{"compound": "oxygen on the (111) face of rhodium after a 30-langmuir dose of O2 at 300 K", "method": "kinetic Monte Carlo on PET-MAD (a learned potential)", "O_ads coverage [ML]": 0.68}
{"compound": "oxygen on the (110) face of tungsten after a 30-langmuir dose of O2 at 200 K", "method": "kinetic Monte Carlo on PET-MAD (a learned potential)", "O_ads coverage [ML]": 0.81}
{"compound": "oxygen on the (0001) face of ruthenium after a 3-langmuir dose of O2 at 350 K", "method": "kinetic Monte Carlo on r2SCAN (VASP)", "O_ads coverage [ML]": 0.087}
{"compound": "oxygen left on a one-atom-thick ruthenium overlayer on the (111) face of platinum by an exposure of 1 L to O2 at 600 K", "method": "kinetic Monte Carlo on PET-MAD (a learned potential)", "O_ads coverage [ML]": 0.25}
{"compound": "oxygen on the (111) face of platinum after a 100-langmuir dose of O2 at 300 K", "method": "kinetic Monte Carlo on r2SCAN (our DFT code)", "O_ads coverage [ML]": 0.19}
{"compound": "oxygen on Mo(110), after 10 L of O2 at 450 K", "method": "kinetic Monte Carlo on PET-MAD (a learned potential)", "O_ads coverage [ML]": 0.72}